Computed values

## gaseous Hf(OMe)3(SMe)⁺, doublet, cation of: (methanethiolato)trimethoxohafnium
ωB97X-D3(BJ) results
ZPE correction: 4.462 eV

## gaseous GaBr2, name: gallium dibromide
ωB97X-D3(BJ) results
ZPE correction: 0.042 eV

## gaseous C7F8⁺, doublet, cation of: octafluorotoluene
ωB97X-D3(BJ) results
ZPE correction: 1.768 eV

## gaseous Fe(CO)3(SMe2)⁻, doublet, anion of: tricarbonyl(dimethyl sulfide)iron
ωB97X-D3(BJ) results
ZPE correction: 2.776 eV

## gaseous SeH(OEt)⁻, doublet, anion of: ethoxohydridoselenium
ωB97X-D3(BJ) results
ZPE correction: 2.027 eV

## gaseous Ni(CO)3(CNMe)⁺, doublet, cation of: tricarbonyl(methyl isocyanide)nickel
ωB97X-D3(BJ) results
ZPE correction: 1.918 eV

## gaseous GaH2, name: gallium dihydride
ωB97X-D3(BJ) results
ZPE correction: 0.279 eV

## gaseous CCl3O, name: trichloromethoxy radical
ωB97X-D3(BJ) results
ZPE correction: 0.296 eV
lowest harmonic vibrational wavenumber: 214 cm⁻¹
highest harmonic vibrational frequency: 1155 cm⁻¹

## gaseous CrOF⁺, triplet, cation of: fluorooxochromium
ωB97X-D3(BJ) results
ZPE correction: 0.138 eV

## gaseous CuF(dmap)⁻, singlet, anion of: (1-dimethylamino-2-propoxo)fluorocopper
ωB97X-D3(BJ) results
ZPE correction: 4.683 eV

## gaseous Mg(OH)(OMe)⁺, doublet, cation of: hydroxo(methoxo)magnesium
ωB97X-D3(BJ) results
ZPE correction: 1.359 eV
lowest harmonic vibrational wavenumber: 46 cm⁻¹
highest harmonic vibrational frequency: 4058 cm⁻¹

## gaseous Rh(Me-amd)(cod)⁺, doublet, cation of: (1,5-cyclooctadiene)(N,N'-dimethylacetamidinato)rhodium
ωB97X-D3(BJ) results
ZPE correction: 8.645 eV

## gaseous SnF4(py), name: tetrafluoro(pyridine)tin
ωB97X-D3(BJ) results
ZPE correction: 2.736 eV

## gaseous PH2F, name: fluorophosphine
ωB97X-D3(BJ) results
ZPE correction: 0.541 eV

## gaseous SiMe2F⁻, singlet, anion of: fluorodimethylsilicon
ωB97X-D3(BJ) results
ZPE correction: 2.017 eV

## gaseous Co(OAc)2⁻, triplet, rearranged, anion of: bis(acetato)cobalt
ωB97X-D3(BJ) results
ZPE correction: 2.758 eV

## gaseous SbMe2(NCO), name: (isocyanato)dimethylantimony
ωB97X-D3(BJ) results
ZPE correction: 2.352 eV

## gaseous Hf(MeCp)2Me(OMe)⁻, doublet, anion of: methoxo(methyl)bis(methylcyclopentadienyl)hafnium
ωB97X-D3(BJ) results
remark: more diffuse functions might bind the anion more; the ion is at best metastable
ZPE correction: 8.124 eV

## gaseous MgEt(NH2)⁻, doublet, anion of: amido(ethyl)magnesium
ωB97X-D3(BJ) results
ZPE correction: 2.352 eV

## gaseous BCl2(dmae), name: dichloro(2-dimethylaminoethoxy)borane
ωB97X-D3(BJ) results
ZPE correction: 4.238 eV

## gaseous TaCl5(NMe3)⁻, doublet, anion of: pentachloro(trimethylamine)tantalum
ωB97X-D3(BJ) results
ZPE correction: 3.558 eV

## gaseous LaH3⁻, doublet, anion of: lanthanum trihydride
ωB97X-D3(BJ) results
ZPE correction: 0.295 eV

## gaseous Ru(CO)2(PMe3)⁻, doublet, anion of: dicarbonyl(trimethylphosphine)ruthenium
ωB97X-D3(BJ) results
ZPE correction: 3.555 eV

## gaseous GeMe3(StBu), name: (tert-butanethiolato)trimethylgermane
ωB97X-D3(BJ) results
ZPE correction: 6.414 eV

## gaseous HfClBr2⁻, singlet, anion of: dibromochlorohafnium
ωB97X-D3(BJ) results
ZPE correction: 0.056 eV

## gaseous In(allyl)⁻, doublet, anion of: (allyl)indium
ωB97X-D3(BJ) results
ZPE correction: 1.835 eV

## gaseous V(OiPr)⁺, quartet, cation of: isopropoxovanadium
ωB97X-D3(BJ) results
ZPE correction: 2.675 eV

## gaseous TiCl4(NCMe)⁺, doublet, cation of: (acetonitrile)tetrachlorotitanium
ωB97X-D3(BJ) results
ZPE correction: 1.452 eV

## gaseous MoBr2(CO)4⁺, doublet, cation of: dibromotetracarbonylmolybdenum
ωB97X-D3(BJ) results
ZPE correction: 0.931 eV

## gaseous PtCl2⁺, quartet, cation of: platinum dichloride
ωB97X-D3(BJ) results
ZPE correction: 0.068 eV

## gaseous FeBr2(CO)⁻, quartet, anion of: dibromo(carbonyl)iron
ωB97X-D3(BJ) results
ZPE correction: 0.241 eV
lowest harmonic vibrational wavenumber: 46 cm⁻¹
highest harmonic vibrational frequency: 2032 cm⁻¹

## gaseous TeMe(CF3), name: methyl(trifluoromethyl)tellurium
ωB97X-D3(BJ) results
ZPE correction: 1.388 eV